DFT results

* Cs2YbP2O7 (space group #8): r2SCAN electron band mass 0.48 mₑ
* Mg2Zn2Sn (space group #65): r2SCAN shortest Zn–Zn bond length 2.48 angstrom, Zn–Sn nearest-neighbor distance 2.80 angstrom, Mg–Zn nearest-neighbor distance 2.86 angstrom
* 2H-aluminum monophosphide: r2SCAN bulk-to-shear modulus ratio 1.80, speed of longitudinal sound waves 8.20 km/s, transverse elastic wave velocity vt 4.63 km/s, Debye velocity 5.15 km/s, characteristic Debye temperature Θ 559 K, minimum lattice thermal conductivity 1.3 W/mK [lab value: AlP (F-43m): Debye temperature 687 K (300 K)]
* TiFeAl2 (space group #216): r2SCAN small-sphere absorption in water over the 400–700 nm range 12 μm²/μm³, small-sphere absorption in water over the 700–1350 nm range 3.1 μm²/μm³
* ZrAsP (space group Pnma): r2SCAN avg. Bader charge (Zr) 1.77 e, avg. Bader charge (As) -0.54 e, avg. Bader charge (P) -1.23 e
* MoCrMn (space group #74): r2SCAN reflectivity at 450 nm 60 %, reflectivity at 550 nm 62 %, reflectivity at 633 nm 61 %, reflectivity at 650 nm 61 %
* LiPbPO4 (space group Pna21): HSE06 calculated lowest direct bandgap 5.16 eV, calculated SOC-corrected band gap 4.46 eV, calculated direct gap Eg,dir with spin-orbit coupling included 4.83 eV
* CaNbF6 (space group #2): r2SCAN electron effective mass along a direction 18° from [001] 6.0 mₑ, electron effective mass at 12° from the normal to the ac plane 6.1 mₑ, electron mass 15° off the a-axis 6.4 mₑ